According to PBEsol, FeRuAu2O8 (space group I-4) has a volume of 12.0 Å³/atom.
According to r2SCAN+rVV10, zinc metagermanate (space group R32) has a volume of 9.7 Å³/atom.
According to HSE06, Y₂IrPd₃ (space group R3̄m) (at p = 12 GPa) has a volume of 17.1 Å³/atom.
According to WC, Ti4CoAg (space group P4/mmm) has a volume of 15.3 Å³/atom.
At the r2SCAN level, KTlInTiCl₆ (space group R3) (ε_biax = +1% in the (112̄0) plane) shows a volume of 29.8 Å³/atom.
According to PET-OMAD-S+D3(BJ) (machine-learned potential), Ti2N2BrI (space group Pmm2) has a volume of 18.0 Å³/atom.
At the PBEsol level, TiCo₂IrSi₅ (space group P3m1) shows a volume of 13.9 Å³/atom.
According to r2SCAN, GaAlPAs (space group Cm) has a volume of 21.5 Å³/atom.